crystal	symmetry	system	theory	result
Ni2Pt7	P-31m	spins alternating (11-20) planes	GGA-PBEsol	computed band gap 0.00 eV
Ti3TaNb2GeSi2	Ima2	-	HSE06 hybrid DFT	DOS within ~0.4 eV of E_F 0.557 states/eV per atom
In5AuSc	P4/mmm	-	GGA-PBEsol	atomic volume 22.9 Å^3/atom
Ge2BiSb3Te8	Pm	-	r2SCAN+rVV10	formation energy -0.12 eV/atom
Mn2Co3Pt2Ni	I-4m2	-	PET-OMat-S (machine-learned potential)	formation energy -0.13 eV/atom
GdRbSeS	P2/m	on the lattice of CsGdSeS	r2SCAN meta-GGA	net magnetic moment μ 1.75 μB per atom
SnMgPb2Se2S2	Pm	on the lattice of Pb2CdSnSe2S2	HSE06 hybrid DFT	computed min. direct gap 0.157 eV
FeBaSbO6	P312	spins alternating (0001) planes	OFR2	max. atomic spin moment m_s 2.284 μB